DFT results

crystal  space group  theory  result
Hf$_{3}$Si$_{3}$N$_{8}$  R-3m  PET-OMat-S (machine-learned potential)  shear modulus (Hill average) 134.3 GPa; Young's modulus (Hill average) 337.4 GPa; elastic constant C11 416.9 GPa; elastic constant C12 141.2 GPa; elastic constant C13 122.1 GPa; elastic constant C33 471.4 GPa
Ga2Al2GeO8  C2/m  MACE-MPA-0 (machine-learned potential)  shear modulus (Hill average) 79.05 GPa; Young's modulus (Hill average) 203.8 GPa; Poisson's ratio (Hill average) 0.289; longitudinal speed of sound in a polycrystal 7.587 km/s; transverse speed of sound in a polycrystal 4.133 km/s; elastic Debye temperature 619.5 K